First-principles data

r²SCAN+rVV10 gives the (-112) facet of CuC12As4N12F31 (space group P1) (remark: perhaps lowered by a distortion) a surface energy of 0.19 J/m2.
DFT (r2SCAN) predicts that the (111) surface of Ti3Pt (space group Pm-3n) has a surface energy of 2.19 J/m2.
DFT (r2SCAN) predicts that the (10-10) facet of TaNb2Ga2C2 (space group P63/mmc) has a surface energy of 1.74 J/m2.
DFT (PBEsol) predicts that the (115) facet of Sc3C2 (space group Fddd) has a surface energy of 1.52 J/m2.
DFT (r2SCAN) predicts that the (21-30) surface of Al3TaN4 (space group P63mc) has a surface energy of 2.17 J/m2.
r²SCAN+rVV10 predicts that the (310) facet of Zn3BeS4 (space group P-43m) has a surface energy of 0.98 J/m2.
DFT (r2SCAN) gives the (011) facet of HfTa2Fe2CuInSb2 (space group Imm2) (nonmagnetic calculation) (remark: may be polar) a surface energy of 2.12 J/m2.
DFT (r2SCAN) gives the (3-1-21) facet of NaGaGeO4 (space group R3) (remark: perhaps lowered by a distortion) a surface energy of 1.18 J/m2.
r²SCAN+D4 gives the (100) facet of BiHgO2Cl (space group C2/m) (remark: perhaps lowered by a distortion) a surface energy of 0.53 J/m2.
DFT (PBEsol) gives the (130) facet of CrB-type manganese monoboride a surface energy of 3.49 J/m2.
DFT (r2SCAN) predicts that the (0001) facet of Ag3Au2Zn2 (space group R-3m) has a surface energy of 0.78 J/m2.
DFT (r2SCAN) gives the (121) facet of PrScS3 (space group Pnma) a surface energy of 0.74 J/m2.